DFT results

formula; symmetry; system; method; remark; softest optical mode frequency at q = 0 (negative if unstable) [1/cm]
cubic NiMn2Te4; Fd-3m; -; SevenNet-l3i5 (machine-learned potential); -; 45.43
HfZrO4; Pc; -2.4% biaxial strain in the (001) plane; PET-OMAD-S (machine-learned potential); -; 130.5
orthorhombic GaAl5Sb6; Pmm2; -; DFT-PBEsol; -; 45.08
rhombohedral CsO3Br; R3m; -; DFT-PBEsol; -; 70.34
tetragonal NiSe; P42/mmc; -3% axial strain in the [001] direction; PET-OMat-S (machine-learned potential); -; 127.2
2H-SiGe; -; -1.2% axial strain in the [0001] direction; GFN1-xTB (tight binding); -; 60.57
monoclinic Ge4SSe3; Pm; +2.4% axial strain in the [100] direction; rVV10; -; 29.88
monoclinic In2GeSiO7; Cm; -; SevenNet-l3i5+D3(BJ) (machine-learned potential); -; 97.93
hexagonal TaHfC2; P-6m2; -; PET-MAD-S 1.6 (machine-learned potential); -; -178.3
orthorhombic WNb3O8; Pmmm; -; PET-OMat-S (machine-learned potential); -; 55.03
cubic NbO; Pm-3m; ε_biax = +2% in the (001) plane, all other strains zero; MACE-MPA-0 (machine-learned potential); -; 36.05
monoclinic BeGa2O4; P21/m; -; GFN1-xTB (tight binding); -; 79.16
Be2RuPt; P4/mmm; -; PET-OMAD-S (machine-learned potential); -; 110.8
monoclinic TiSiO4; P2; +1.5% axial strain in the [001] direction; rigid-ion Morse (force field); -; 32.94
ZnGeN2; R-3m; +1.5% biaxial strain in the (10-10) plane, other dimensions held; DFT-PBEsol; -; 60.78
rhombohedral TiSi4C5; R3m; -; GFN1-xTB (tight binding); -; 101.7
PbFCl-type ZrOS; -; -; DFT-PBE; -; 161.0
Cu2ClBr; Amm2; -; PET-MAD-S 1.6 (machine-learned potential); -; -35.88
orthorhombic SrHgPI; Pmm2; -; DFT-PBE; -; 37.76
WSeTe; -; 2D sheet, isotropic in-plane strain of -0.5%; PET-OMat-S (machine-learned potential); -; 136.0
orthorhombic NaLaZr2O6; Amm2; -; DFT-PBEsol; -; -64.94
SnS2; -; 2D sheet, isotropic in-plane strain of +1.5%; PBE+D3(BJ); -; 192.2
Ga4Al2P3Sb3; P-4m2; -; SevenNet-0 (machine-learned potential); -; 38.84
InN; -; -; DFT (LDA); -; 84.74
trigonal HfSiC2; P3m1; -; DFT-PBEsol; -; 22.62
γ-MoC; -; -; DFT (LDA); -; 561.2
trigonal Te; P3121; -; RPBE; -; 83.51
Al3GaN4; Pm-3m; at 4 GPa; DFT-PBEsol; -; 228.6
In6P2NAs3; P31m; -; GFN1-xTB (tight binding); -; 29.75
cubic CaB6; Pm-3m; using the BaB6 cell parameters; DFT-PBEsol; -; 65.84
cubic SnO2; Pa-3; -; rigid-ion Morse (force field); -; 129.3
cubic NaTaO3; -; -; DFT (LDA); doubtful; -69.91